Computed values

gas-phase reaction Mo(NEtMe)5 → Mo(NEtMe)4 + NEtMe; PBE0-D3(BJ); length of the Mo-N bond to the dissociating ligand before dissociation 2.117 Å; summed Wiberg-Mayer bond order to the departing ligand 0.70; k$_{rel}$ (relaxed force constant) of the bond undergoing dissociation 179 N/m; atoms-in-molecules (AIM) charge on the leaving ligand in the reactant -0.53 e; electronic dissociation energy to unrelaxed fragments 240 kJ mol⁻¹